DFT results

When Ca2FeB10 [Pbam] is calculated with DFT (r2SCAN), the net moment is 0.00 μB/atom.
We ran DFT (r2SCAN) on V4WAl [Cmmm] and found that its plasma frequency is 2.51 eV, its rms Fermi velocity is 1.91 ×10⁵ m/s, its resistivity times mean free path is 16.6 ×10⁻¹⁶ Ω m², its lowest plasma frequency is 2.22 eV, its highest plasma frequency is 2.97 eV and its resistivity times mean free path along best axis is 13.2 ×10⁻¹⁶ Ω m².
We ran r²SCAN+rVV10 on Cs3NbOS3 [R3m] and found that its electron density of states mass is 3.3 m_e, its effective density of conduction states at 300 K is 1.5e+20 per cm³, its distance to the next conduction band is 0.00 eV, its hole mass is 2.2 m_e, its hole density of states mass is 2.1 m_e and its effective density of valence states at 300 K is 7.6e+19 per cm³.
We ran r²SCAN+rVV10 on C16H12HgN6O4 [P-1] and found that its energy above hull is 403 meV/atom, its cohesive energy is 4.94 eV/atom, its density is 2.27 g/cm³ and its formation energy with spin-orbit coupling is -0.011 eV/atom.